Compound; Symmetry; System; Functional; Remark; Result
CrMoNbTa; F-43m, no. 216; -; DFT-r2SCAN; -; "imaginary dielectric function ε2 (interband only) at 0.5 eV 53; imaginary dielectric function ε2 (interband only) at 0.75 eV 54; imaginary dielectric function ε2 (interband only) at 1 eV 43; imaginary dielectric function ε2 (interband only) at 1.25 eV 28; imaginary dielectric function ε2 (interband only) at 1.5 eV 23; imaginary dielectric function ε2 (interband only) at 2 eV 23"
Ca4Sb6O19; I23, no. 197; -; DFT-r2SCAN; -; theoretical energy gap 3.12 eV
Ti7Sn4; R-3m; -; DFT-r2SCAN; -; formation enthalpy -0.36 eV/atom
In4Au7Pd; P-1, no. 2; -; DFT-r2SCAN; -; volume 20.0 Å³/atom
Sn3Y8AsTe4; R-3m, no. 166; -; r2SCAN+rVV10; -; "arsenic 4s band centre (filled states only, Fermi level at zero) -11.07 eV; As 4p PDOS per atom integrated over occupied states 4.0; arsenic 4p band centre (filled states only, Fermi level at zero) -3.00 eV; Te 5s PDOS per atom integrated over occupied states 1.7; tellurium 5s band centre (filled states only, Fermi level at zero) -12.30 eV; Te 5p PDOS per atom integrated over occupied states 4.6"
PuHgO4; P21/c, no. 14; -; r2SCAN+U; -; "modulus of the Pu atomic spin moment with SO coupling 1.70 Bohr magnetons; total spin magnetization with SOC 1.86 μB per formula unit"
AgPd2Ba4; Cm, no. 8; -; DFT-r2SCAN; -; "Ba 5d PDOS at EF (states/eV/Ba atom) 0.56; Pd 4d PDOS at EF (states/eV/Pd atom) 0.061; Ag 4d PDOS at EF (states/eV/Ag atom) 0.014"
TlNaCl3; R3, no. 146; -; r2SCAN+rVV10; -; "energy above the convex hull 27 meV per atom; cohesive energy per atom 2.95 eV/atom; calculated density 4.06 g cm⁻³; E_form (SOC) -1.438 eV/atom"
PtCeSbH; P3m1, no. 156; -; DFT-r2SCAN; -; volume 18.9 Å³/atom
Ca3SbBr3; Pm-3m, no. 221; -; r2SCAN+rVV10; -; energy separation between the two highest valence bands 0.00 eV
BaPbGa4O8; Imm2; -; DFT-r2SCAN; -; me* 1.90 m_e
Al4CuIr5; P4/mmm, no. 123; -; DFT-r2SCAN; -; "density of states at the Fermi level with spin-orbit coupling 0.25 per eV per atom; E_coh (SOC) 5.81 eV/atom"
TlTmS2O8; C2/m, no. 12; -; DFT-r2SCAN; 4f levels left out; theoretical energy gap 5.85 eV
Au8Si; I4/mmm, no. 139; -; DFT-r2SCAN; -; "imaginary dielectric function ε2 (interband only) at 3 eV 8.6; imaginary dielectric function ε2 (interband only) at 5 eV 5.2"
Ti3NiRu2; P4/mmm; -; DFT-r2SCAN; -; "Ti 3d PDOS at EF (states/eV/Ti atom) 0.54; Ni 3d PDOS at EF (states/eV/Ni atom) 0.31; Ru 4d PDOS at EF (states/eV/Ru atom) 0.15"
SnIr2La5; I4/mcm, no. 140; 193Ir Mössbauer spectrum; DFT-r2SCAN; -; Ir isomer shift δ (vs. Ir metal) 2.60 mm/s
Pt3MgBa2Ge4; P-4m2, no. 115; -; DFT-r2SCAN; -; "absorption cross section per unit volume of a small sphere in water from 400 to 700 nm 26 μm²/μm³; absorption cross section per unit volume of a small sphere in water from 700 to 1350 nm 7.0 μm²/μm³"
C5H18N2O21Se6V3; P1; -; DFT-HSE06; -; theoretical minimum direct energy gap 3.88 eV
Zn2Pd8Ta; C2/m, no. 12; -; DFT-r2SCAN; -; "imaginary dielectric function ε2 (interband only) at 3 eV 16; imaginary dielectric function ε2 (interband only) at 5 eV 5.7"
ZnCuBa; P-6m2, no. 187; -; DFT-r2SCAN; -; "free-carrier plasma frequency 4.88 eV; rms Fermi velocity ⟨v_F²⟩^(1/2) 6.21 ×10⁵ m/s; figure of merit ρ0λ 14.1 ×10⁻¹⁶ Ω m²; minimum plasma frequency 4.05 eV; maximum plasma frequency 5.24 eV; ρ0λ along the best axis 13.3 ×10⁻¹⁶ Ω m²"
K2Mo3O10; C2/c; -; DFT-HSE06; -; "theoretical minimum direct energy gap 4.85 eV; theoretical Eg (with SOC) 4.84 eV"
LaCuW2O8; P-1; -; DFT-r2SCAN; -; "nearest-neighbour W–O distance 1.77 Å; nearest-neighbour Cu–O distance 1.83 Å; nearest-neighbour La–O distance 2.42 Å"
Sr3Cu2RhO9; P-3m1; -; DFT-r2SCAN; -; "second-order elastic constant C11 258 GPa; second-order elastic constant C12 107 GPa; second-order elastic constant C13 98.1 GPa; second-order elastic constant C33 251 GPa; second-order elastic constant C44 66.4 GPa; second-order elastic constant C14 10.1 GPa"
AcCs3Sb2O8; P-3m1, no. 164; -; DFT-r2SCAN; -; "nearest-neighbour Sb–O distance 1.85 Å; nearest-neighbour Ac–O distance 2.48 Å; nearest-neighbour Cs–O distance 2.77 Å"
Ag5GaBr8; I-4m2; -; r2SCAN+rVV10; -; formation enthalpy -0.50 eV/atom
Cd3SrCs4F12; Im-3m, no. 229; -; DFT-r2SCAN; -; "electron DOS mass mde 0.50 m_e; effective density of states at the conduction band edge at 300 K 8.9e+18 cm^-3; energy separation between the two lowest conduction bands 2.09 eV; valence-band hole effective mass 1.3 m_e; valence band DOS mass 1.2 m_e; effective density of states for holes at T = 300 K 3.3e+19 cm^-3"
K2Ca2(CO3)3; R3; -; DFT-r2SCAN; -; "electron DOS mass mde 0.71 m_e; effective density of states at the conduction band edge at 300 K 1.5e+19 cm^-3; energy separation between the two lowest conduction bands 0.37 eV; valence-band hole effective mass 20 m_e; valence band DOS mass 9.4 m_e; effective density of states for holes at T = 300 K 7.3e+20 cm^-3"
AuLaSrSe3; P21/m, no. 11; -; r2SCAN+rVV10; -; "electron DOS mass mde 0.32 m_e; effective density of states at the conduction band edge at 300 K 4.5e+18 cm^-3; energy separation between the two lowest conduction bands 0.81 eV; valence-band hole effective mass 0.49 m_e; valence band DOS mass 0.96 m_e; effective density of states for holes at T = 300 K 2.3e+19 cm^-3"
Al2Au4CuLa; R-3m, no. 166; -; DFT-r2SCAN; -; "imaginary dielectric function ε2 (interband only) at 0.5 eV 71; imaginary dielectric function ε2 (interband only) at 0.75 eV 57; imaginary dielectric function ε2 (interband only) at 1 eV 43; imaginary dielectric function ε2 (interband only) at 1.25 eV 31; imaginary dielectric function ε2 (interband only) at 1.5 eV 27; imaginary dielectric function ε2 (interband only) at 2 eV 19"
Bi2Pt2Sr; P4/nmm, no. 129; -; r2SCAN+rVV10; -; "⟨q_Bader⟩(Sr) 1.46 e; ⟨q_Bader⟩(Pt) -1.04 e; ⟨q_Bader⟩(Bi) 0.32 e"
CaZn5; P6/mmm; -; DFT-r2SCAN; -; D(EF) 0.31 per eV per atom
In2Se3; Imm2, no. 44; -; r2SCAN+rVV10; -; "In 5s PDOS per atom integrated over occupied states 1.0; VBM-referenced center of mass of the occupied In 5s partial DOS -6.36 eV; In 5p PDOS per atom integrated over occupied states 1.6; Se 4p PDOS per atom integrated over occupied states 4.5; VBM-referenced center of mass of the occupied Se 4p partial DOS -2.71 eV"